Crystal	Space group	Case	Method	Distance between Ba and its 3 nearest O neighbours [angstrom]	Ba–O stretching force constant for the 3 nearest O neighbors [eV/Å²]	Ba–O distance (4th nearest O atom) [angstrom]	Spring constant along the line from barium to the 4th closest oxygen atom [eV/Å²]
wurtzite zinc oxide	P6_3mc	Ba_Zn, zero net charge	HSE06	2.40	6.5	2.46	4.9